Simulation summary

Crystal, Space group, Case, Functional, Remark, Result
O diffusion along the coincidence interface of Rh(111) with TiN(001), -, "matched at 16:11 surface cells, rotated by 4.3°, TiN strained by 2.4% and -0.8%", r2SCAN meta-GGA, this method missed its lab check; an idealized interface, energy barrier for interstitial oxygen migration parallel to [-101] 1.59 eV; energy barrier for interstitial oxygen migration parallel to [1-21] 1.59 eV
aluminium nitride, "P63mc, No. 186", "ordered alloy with Sn substituting for 1 of 8 Al atoms, wurtzite-type Al7SnN8, charge-neutral Cm cell, uniaxial tensile stress along [0001]", HSE06 on r2SCAN geometries, "the cell distorts with no load, and only one orientation of that was followed; on a coarse k-mesh that may miss the band edges", E_LUMO − E_HOMO at the r²SCAN σ_max (0 in case of carrier doping by the impurity) 0.00 eV
cobalt interstitial in amorphous Nb2O5, -, "in charge state +3, E_F = (E_VBM + E_CBM)/2, averaged over the most favourable site per cell", HSE06 on r2SCAN geometries, not checked against measurements; a learned potential made the glass; the glass settled further in some cells, solution energy (atomic Co reference) -5.75 eV
a free-standing (011) film of 8 cation layers cut from polar orthorhombic (Pca21) Hf0.5Zr0.5O2, -, "polar axis c, Hf and Zr in alternate planes, with 3 × (O added as a peroxide) on each face per 37 Å² cell", r2SCAN+rVV10, not checked against measurements; the k-mesh can miss a band edge, E_ea relative to the bulk conduction-band edge (positively polarised face) 3.20 eV; bulk-referenced electron affinity (negative polarization face) 4.37 eV
Al6Re, Cmcm, 0.2 at.% excess Re, PBEsol + transition-state theory with r2SCAN vibrations, the same calculation in r2SCAN missed its lab check on diffusion in compounds; a lower path may exist, "E_a of the net-transport (non-tracer) diffusivity of Al along a at 300 °C 1.75 eV; base-10 logarithm of the net-transport diffusion coefficient of aluminum along [100], as distinct from its tracer value, in cm²/s at 100 °C -26.7; base-10 logarithm of the net-transport diffusion coefficient of aluminum along [100], as distinct from its tracer value, in cm²/s at 300 °C -18.4; base-10 logarithm of the net-transport diffusion coefficient of aluminum along [100], as distinct from its tracer value, in cm²/s at 400 °C -16.1"
zirconium adatom on molybdenum (211), -, -, transition-state theory on PBEsol with r2SCAN+rVV10's prefactor, the same calculation in r2SCAN+rVV10 missed its lab check on barriers, site-to-site jump frequency per path along the easiest direction at 25 °C 260000 s⁻¹; site-to-site jump frequency per path along the easiest direction at 100 °C 6.5e+06 s⁻¹; site-to-site jump frequency per path along the easiest direction at 250 °C 2.6e+08 s⁻¹; site-to-site jump frequency per path along the easiest direction at 400 °C 2e+09 s⁻¹
amorphous In2O3, -, "O atom (bonded to 4 In; 3.45 Å from the defect) at interstitial H (charge -1; as a hydroxyl; nearest metals In at 2.6 Å, In at 2.7 Å, In at 2.7 Å, In at 2.7 Å and In at 2.9 Å)", HSE06 on r2SCAN geometries, "such values missed their lab check; a learned potential made the glass; it may ionize in a larger cell; metals trap two of the electrons, and in HSE06 such forms are almost never as stable as charge +1", C_Q(¹⁷O) -1.20 MHz
Hf0.75Zr0.25O2 (polar orthorhombic Pca2₁) doped with Y on 12.5% of the cation sublattice and charge-balanced by vacancies on 3.12% of O sites, -, "unstressed, a single quasi-random Hf21Zr7Y4O62 supercell, uniform P reversal in which polar and spacer layers trade places", r2SCAN meta-GGA, not checked against measurements, "ΔE_sw (switching barrier) 45.5 meV per formula unit; ΔE between final and initial polarization states, E_final − E_initial, with dopants kept on their original sites 41.0 meV per formula unit; half the switched polarization along c 40.2 μC cm⁻²"
interface-adjacent O vacancy in the SiO2/4H-SiC(1-100) heterostructure, -, "d = 5.5 Å from interface 1 into a-SiO2, local coordination 2 × Si", HSE06 hybrid DFT, one site in one model; shallow levels aren't counted, "equilibrium defect charge at E_F − E_V = 0, referenced to the 4H-SiC valence band 2 e; equilibrium defect charge with E_F aligned to the bottom of the conduction band of 4H-SiC 0.00 e"
amorphous ternary oxide containing gallium and zinc in a mole ratio of 1 to 5, -, "O atom (bonded to 4 Zn; 3.43 Å from the defect) at interstitial H (charge +1; as a hydroxyl; nearest metals Zn at 2.4 Å, Zn at 2.4 Å, Zn at 2.5 Å, Zn at 2.5 Å and Zn at 2.7 Å)", r2SCAN meta-GGA, "not checked against measurements; a learned potential made the glass; without the cell's charged background, about 0.2 eV higher per unit of positive charge; with the core hole its sign may differ", "initial-state ΔBE(O 1s) vs. the O mean in the defect-free film -0.11 eV; initial-state contribution to the O 1s binding energy shift, referenced to the same atom with no defect present 0.13 eV"
monoclinic gallium sesquioxide, -, "defect pair of Ga-site Ca and Ga-site Hf, charge state 0, at the Ga site coordinated by 6 O at 1.94–2.07 Å", r2SCAN meta-GGA, -, Bader charge of one O atom 1.4 Å from the defect center -1.31 e; Bader charge of one O atom 1.6 Å from the defect center -1.34 e; O Bader charge averaged over 2 atoms located 2.6 Å from the center of the defect -1.32 e; O Bader charge averaged over 2 atoms located 2.7 Å from the center of the defect -1.33 e; Bader charge of one O atom 3.4 Å from the defect center -1.31 e; Bader charge of one O atom 3.5 Å from the defect center -1.34 e
the reaction AlH(CH3)I* → AlHI* + CH3* on Al/Cu-terminated η2-CuAl(001) (axes b < c < a), -, -, rev-vdW-DF2, this method missed its lab check, forward activation barrier from the adsorbed reactant 0.79 eV; apparent activation energy relative to the gas-phase reactant -1.40 eV
amorphous ternary oxide containing gallium and zinc in a mole ratio of 1 to 1, -, "O atom (bonded to 2 Ga and 1 Zn at 1.83 to 2.03 Å), quenched sample no. 5, free of defects", r2SCAN with semicore states, such values missed their lab check; a learned potential made the glass, C_Q(¹⁷O) -3.01 MHz
amorphous In-Ga-Zn oxide (In:Ga:Zn = 5:1:3), -, "In atom (bonded to 5 O; 3.16 Å from the defect) at interstitial H (charge -1; as H on metal; nearest metals Zn at 1.7 Å, In at 1.9 Å, Zn at 2.6 Å, In at 3.2 Å and In at 3.3 Å)", r2SCAN meta-GGA, "such values missed their lab check, which had only other elements; a learned potential made the glass; usually not the lowest form at this charge; includes a lasting rearrangement of the glass", ¹¹⁵In quadrupolar coupling constant C_Q -243 MHz; electric-field-gradient (EFG) asymmetry η 0.82
reaction Zr(CH3O)(MeCp)2* → Zr(MeCp)2* + CH3O* on Si-terminated ZrSi2(021) (axes c < a < b), -, -, rev-vdW-DF2, "this method missed its lab check; the barrier may be far too high, as the top wasn't joined to the reactant; no saddle, as the path falls straight to the products", "forward barrier on the proposed reaction coordinate, measured from the adsorbed reactant 0.88 eV"
"H_i in a melt-quenched a-InGaZnO4 model, dT/dt = -270 K/ps during the quench", -, model 3 (168 atoms/cell), HISS + transition-state theory with r2SCAN prefactors, "a learned potential made the glass; the activation energy is too high, to judge by measurements", log10 of the Arrhenius prefactor of the diffusivity in cm²/s for charge +1 between 100 and 400 °C -1.0
Al_2 cluster on monolayer MoTe2, -, "most favorable adsorption geometry found, cluster unreacted with the surface", HSE06+D3(BJ)//r2SCAN+rVV10, the same calculation in r2SCAN+rVV10 missed its lab check, per-atom dissociation energy of the supported cluster into isolated adatoms 0.03 eV; detachment energy of one atom to an isolated adatom 0.06 eV; binding energy per atom relative to free atoms (positive = bound) 1.86 eV
ordered Mg0.125Zn0.875Se, "F-43m, No. 216", "Mg-site Rh, atomically ordered alloy", r2SCAN meta-GGA, -, "Q_Bader(Rh), q = +2 0.39 e; Q_Bader(Rh), q = +1 0.40 e; Q_Bader(Rh), q = 0 0.43 e; Q_Bader(Rh), q = -1 0.22 e"
bare monoclinic HfO2(-111), -, "surface O atom (bonded to 3 Hf, and to Zr of the adsorbate; 0.6 Å below the adsorbate-free surface's top heavy atom) beside the adsorbed product of the step ZrCp(NMe2)3 → Zr(C5H5)(NMe2)2* + NMe2*, coverage 0.76 per nm²", PBEsol ΔSCF on r2SCAN+rVV10 geometries, "its lab check passed, but had no case like this; the product may have lower forms", "O 1s BE (vs. E_vac of the adsorbate-free surface, one-point calibration to experiment) 535.58 eV; ΔE_B(O 1s) relative to the substrate line -0.08 eV"
product complex of the gas-phase abstraction Ru(CH2CHCH2)2(cod) + OH → Ru(cyclo[CH2CH2CHCHCH2CHCHCH])(CH2CHCH2)2 + H2O, -, "doublet; cod: 1,5-cyclooctadiene", ωB97X-D3(BJ), -, "ΔS(298 K, 1 bar) relative to separated reactants -97.8 J/(mol K); q_Hirshfeld (first reactant fragment) 0.18 e; net unpaired spin population on the atoms from the first reactant 0.98"
zincblende gallium monoarsenide, -, "defect pair of a Ga antisite on the As site and As-site N, charge +1, spin 1/2, about C1 symmetry, nucleus: Ga with 3 Ga at 2.46 to 2.56 Å, part of the defect and with the most spin", PBEsol on HSE06 geometries, -, Voronoi atomic spin population ρ 0.198 electrons
amorphous ternary oxide containing indium and zinc in a mole ratio of 1 to 5, -, "O atom (neighbours Zn at 1.94 Å (which has 3 O), Zn at 1.97 Å (4 O), Zn at 2.04 Å (4 O), In at 2.14 Å (5 O); 2.63 Å from the defect) at interstitial H (charge -1; as H on metal; nearest metals Zn at 1.6 Å, Zn at 1.6 Å, Zn at 2.6 Å, Zn at 2.7 Å and Zn at 2.9 Å)", LAK ΔSCF on r2SCAN geometries, "not checked against measurements; a learned potential made the glass; the structure isn't a minimum in HSE06; usually not the lowest form at this charge; includes a lasting rearrangement of the glass; without the cell's charged background, about 0.2 eV higher per unit of positive charge", O 1s XPS binding energy shift vs. the mean over O atoms in the defect-free film -0.03 eV
substitutional carbon (C_O) with additional hydrogen near the a-HfO2/a-InGaZnO4 heterointerface, -, "a-InGaZnO4 side of interface 2, d = 3.7 Å", HISS, one site in one model; shallow levels aren't counted; the passivant doesn't stay bonded at the defect; includes a wider rearrangement of the stack; its depth differs with its charge, equilibrium charge state for E_F = E_VBM of a-InGaZnO4 7 e; defect charge state with the Fermi level at the conduction band edge of amorphous InGaZnO4 5 e
H3PO4 attack on a Ge(OH)3-OGe(OH)3 cluster representing GeO2 with Ge–O bond rupture in aqueous medium, -, "etchant 1 mol dm⁻³, 1 additional explicit solvent water, associative mechanism", ωB97M-V/SMD//B3LYP-D4, this method missed its lab check, "G_rel of the product complex (25 °C, reference: infinitely separated reactants) 6.8 kJ/mol"
wurtzite ZnO, P63mc, "S on O's site next to a vacancy of Zn, charge +1, spin 1/2, about C1 symmetry, nucleus: S with 1 O at 1.63 Å and 2 Zn at 2.42 to 2.69 Å, part of the defect and with the most spin", HSE06 hybrid DFT, the isotropic part lacks core polarization, isotropic ³³S hyperfine constant 101 MHz; uniaxial hyperfine constant (A∥ − a)/2 of sulfur-33 51.2 MHz
α-cristobalite SiO2(101) with 4.9 OCH3 per 100 Å², -, "etch step (*O)3Si(OCH3) + H2O(g) → (*O)3Si(OH) + CH3OH(g) (H2O replacing OCH3), simulation cell of 1.63 nm²", r2SCAN+rVV10, -, "slab HOMO energy vs. vacuum after reaction, with any gas-phase product removed -6.82 eV; slab LUMO energy vs. vacuum after reaction, with any gas-phase product removed -0.64 eV; change in perpendicular dipole moment per cell from the starting surface to the end of the step (positive towards the vacuum, any evolved gas removed) -0.14 e Å"
AlNTi2, "P63/mmc, No. 194", "F in an interstitial position, ground-state configuration, F adjacent to 3 Al and 2 Ti, for HF reacting to give dissolved F and free H2", PBEsol on rescaled r2SCAN geometries, not checked against measurements, E_sol (no ZPE) 0.38 eV; ZPE-corrected solution energy (ZPE from r2SCAN) 0.31 eV
BP (F-43m) with 6.25% of the B atoms replaced by Mg (2.7×10²¹ cm⁻³), -, "periodically repeated neutral dopants, lattice constants fixed at the undoped r2SCAN values, no SOC", TASK on r2SCAN geometries, not checked against measurements, calculated host E_g without dopants 1.479 eV
bare Co(0001), -, "N atom (bonded to 3 C; one of 2 alike) of intact adsorbed 1,3-dimethylimidazol-2-ylidene, coverage 1.19 per nm²", r2SCAN on r2SCAN+rVV10 geometries, -, Bader atomic charge q(N) in the electronic ground state -1.33 e
water-phase oxidation of Si-H in the SiGe model cluster SiH(GeH3)2-H by H2O2 with NH3, -, "1 mol dm⁻³ preassociated etchant, 3 further water molecules treated explicitly, oxidation in more than one elementary step", ωB97M-V/C-PCM//B3LYP-D4, this method missed its lab check, "effective activation Gibbs energy at 25 °C (maximum rise above the lowest preceding minimum, reactants included) 119.0 kJ/mol; lg(k/s⁻¹) per bond from Eyring theory at 25 °C and c(preassociated etchant) = 1 mol/L -8.1"
AlH(CH3)2 on Al-terminated Al3Ti(110) with 6.4 I atoms per nm² preadsorbed, -, in-plane cell area 1.4 nm², rev-vdW-DF2, this method missed its lab check on clean surfaces; the surface itself rearranges; the layer rearranges into a lower form than its reference; an adsorbed state may be short-lived; the layer has a lower arrangement that the search missed, binding energy to the surface (negative if bound) -0.97 eV
hexagonal Laves phase Os2Y, -, -, LAK, not checked against measurements; the lattice has imaginary phonons at 295 K in one or more functionals, "ρ₀λ product along a (constant mean free path approximation) 12.7 ×10⁻¹⁶ Ω m²; ρ₀λ product along c (constant mean free path approximation) 8.03 ×10⁻¹⁶ Ω m²; (ρ₀λ)_avg, average over transport directions, constant mean free path 10.6 ×10⁻¹⁶ Ω m²"